HSE06 ΔSCF on r2SCAN geometries run on zinc-blende CdTe, Cl_{Te}-Hᵢ complex, charge 0, atom: Te with 4 Cd at 2.84 to 2.86 Å, 4.6 Å from the defect (remark: such values missed their lab check, which had only other elements) finished: Te 3d core-level shift (CLS) referenced to the ideal bulk crystal = 0.09 eV